ordered In0.5Al0.5Sb in P3m1, #156, (0001) biaxial strain, ε = +1%
functional: DFT-PBEsol
energy relative to the unstrained cell: 2.015 meV/atom
mean in-plane stress, positive in tension: 1.002 GPa

AsCdHgI in R3m, #160, (0001) biaxial strain, ε = -1%
functional: DFT-PBE
energy relative to the unstrained cell: 1.853 meV/atom
mean in-plane stress, positive in tension: -0.809 GPa

Zn2SnGeO6 in R3, +3% biaxial strain in the (0001) plane
functional: rigid-ion Morse (force field)
energy relative to the unstrained cell: 21.42 meV/atom
mean in-plane stress, positive in tension: 10.75 GPa

barium strontium zirconium oxide (BaSrZr2O6) in Pmm2, #25, uniaxial [010] strain of -1%
functional: MACE-MPA-0 (machine-learned potential)
energy relative to the unstrained cell: 1.183 meV/atom
uniaxial stress, positive in tension: -2.509 GPa

ordered Sn0.2Si0.8C in Imm2, #44, (001) biaxial strain, ε = +1%
functional: MACE-MPA-0 (machine-learned potential)
energy relative to the unstrained cell: 2.323 meV/atom
mean in-plane stress, positive in tension: 3.195 GPa

ordered Cd0.25Zn0.75Te in Amm2, #38, under uniaxial strain of +2.4% in the [001] direction, other dimensions fixed
functional: PET-MAD-S 1.6 (machine-learned potential)
energy relative to the unstrained cell: 3.387 meV/atom
uniaxial stress, positive in tension: 1.466 GPa

Ru3Ir2Co in C2/m, +0.5% biaxial strain in the (100) plane
functional: PET-OMat-S (machine-learned potential)
energy relative to the unstrained cell: 1.287 meV/atom
mean in-plane stress, positive in tension: 2.975 GPa

BiSb3Se3Te3, sheet, +1% uniaxial strain in its plane, at right angles to a shortest lattice vector
functional: DFT-PBEsol
energy relative to the unstrained cell: 0.511 meV/atom
uniaxial stress, positive in tension: 0.559 N/m